First-principles data

Within DD-RSH-CAM, monoclinic ordered NaI1.5Br0.5 in C2/m is found to have a computed band gap of 3.43 eV.